First-principles data

1. the gas-phase dissociative electron attachment e⁻ + IrOBr3 → IrBr3 + O⁻: B2GP-PLYP-D3(BJ)//ωB97X-D3(BJ) (remark: not checked against measurements) reaction threshold energy from thermochemistry at 0 K 3.06 eV
2. amorphous In-Ga-Zn oxide (In:Ga:Zn = 4:1:1), In atom (bonded to 5 O; 3.20 Å from the defect) at interstitial H (charge -1; as H on metal; nearest metals Zn at 1.6 Å, In at 1.8 Å, In at 3.0 Å, Ga at 3.2 Å and In at 3.2 Å): HSE06 on r²SCAN geometries (remark: such values missed their lab check, which had only other elements; a learned potential made the glass; usually not the lowest form at this charge; the sign means little, as η is near 1) C_Q (e²qQ/h) of ¹¹⁵In 267 MHz
3. organosilicate glass (SiCOH) with CH3/Si = 1 (Si<sub>22</sub>C<sub>22</sub>O<sub>33</sub>H<sub>66</sub> model), reaction Si-O + H2 → Si-H + H-O of one molecule with one Si-O bond, at one 1.63 Å bond picked for a low product, with the attacked Si bonded to 3 O and 1 C, and the leaving O to 2 Si at an angle of 135° to the bond: transition-state theory on r²SCAN+rVV10 (remark: not checked against measurements; the glass is a bond-switching model; no tunnelling or back reaction) log10 of the attempt frequency in s⁻¹ at 900 °C, including the zero-point energy factor 11.7
4. alpha-aluminum oxide, copper-for-aluminum substitution (CuAl), in its lowest form at each charge: HSE06 (remark: not checked against measurements) trace of the relaxation volume tensor for q = -2, E<sub>F</sub> at the VBM 9.5 Å^3, defect relaxation volume in charge state -2 at E<sub>F</sub> = E<sub>CBM</sub> -6.9 Å^3, biaxial strain coefficient of the formation energy ((001) plane, tensile strain positive) in charge state -2, Fermi energy at the valence-band maximum -433 meV/%, dE^f/dε under [100] uniaxial tension, charge state -2, E<sub>F</sub> = E<sub>V</sub> -152 meV/%
5. bare Mo(110) surface, HfCl4 adsorbed on a full inhibitor layer of aniline (bound by aniline → C6H6N* + ½ H2; 2.6 per nm²), 1.54 nm² cell: rev-vdW-DF2//r²SCAN+rVV10 (remark: not checked against measurements) E<sub>ads</sub> of the molecule (negative = bound) -0.53 eV
6. dissociative attachment process e + SiH<sub>2</sub>Cl → H⁻ + SiHCl in the gas phase: CCSD(T)//ωB97X-D3(BJ) (remark: not checked against measurements) reaction threshold energy from thermochemistry at 0 K 1.77 eV
7. α-cristobalite SiO2(101) with 4.9 single silanols per nm², O atom (in Cl3H2HfO3Si; bonded to Si and Hf) of the adsorbed product of the step Hf-O-H* + SiCl4 → Hf-O-SiCl3* + HCl (earlier: HfCl4 binds at O-H and loses Cl as HCl, then H2O replaces the grafted group's Cl with OH, releasing HCl (three times)), coverage 0.61 per nm²: PBEsol ΔSCF on r²SCAN+rVV10 geometries (remark: its lab check passed, but had no case like this; the product may have lower forms) O 1s binding energy (referenced to the vacuum level of the adsorbate-free surface, calibrated to one measured line) 537.36 eV, oxygen 1s core-electron binding energy shift (ΔCEBE) from the same level in the substrate -0.58 eV
8. IGZO in P2/m, tin-vacancy pair (SnGa–VO), with its cations ordered, on the O site with 2 Ga + 2 Zn neighbours at a mean 1.99 Å, net spin 1 μB at charge +2 and 0 μB at charge +1: r²SCAN + one-dimensional multiphonon theory with HSE06 coupling (remark: one charge is never the lowest (negative U); the pair isn't bound at some charges; other routes probably dominate; such values missed their lab check badly, and real capture can be far faster) σ<sub>n</sub>(T = 300 K) for direct multiphonon capture of an electron at a defect of charge +2 2.6e-14 cm², σ<sub>p</sub>(T = 300 K) for direct multiphonon capture of a hole at a defect of charge +1 1.3e-22 cm²
9. amorphous oxide of In and Zn in the atomic ratio 2:1, In atom (bonded to 5 O at 2.11 to 2.19 Å), defect-free, quenched sample 2: HSE06 on r²SCAN geometries (remark: such values missed their lab check, which had only other elements; a learned potential made the glass; the sign means little, as η is near 1) C_Q (e²qQ/h) of ¹¹⁵In 53 MHz
10. supported Ta_4 cluster on bare m-HfO<sub>2</sub>(-111), unreacted with the surface: rev-vdW-DF2 (remark: the same calculation in r2SCAN+rVV10 missed its lab check) energy of the heaped or upright form less the flat-lying form 0.14 eV
11. gas-phase reaction WEt5 → WHEt4 + C2H4: ωB97M-V//PBE0-D3(BJ) (remark: not checked against measurements) one-step enthalpic barrier at 298 K 87.2 kJ mol⁻¹, activation Gibbs energy ΔG‡ at 298 K and 1 bar for a single step 91 kJ mol⁻¹, activation Gibbs energy ΔG‡ at 500 K and 1 bar for a single step 93 kJ mol⁻¹, activation Gibbs energy ΔG‡ at 700 K and 1 bar for a single step 95 kJ mol⁻¹
12. wurtzite GaN with 25% Sc on the cation sublattice, the Sc atoms filling neighboring basal planes in turn, stress-free, Ga36Sc12N48 cell, single domain: r²SCAN+rVV10 (remark: not checked against measurements) elastic constant C<sub>11</sub> 312 GPa, elastic constant C<sub>12</sub> 123 GPa, elastic constant C<sub>13</sub> 109 GPa, elastic constant C<sub>33</sub> 322 GPa, elastic constant C<sub>44</sub> 53 GPa